Calculated properties

compound	case	theory	remark	solute binding energy at the most stable site relative to a substitutional site in bulk Ru, negative if bound [eV]
Ag at the (21-31) twin boundary in hcp Ru	Γ = 1/0.93 atoms/nm²	RPBE	the same calculation in r2SCAN missed its lab check	-0.91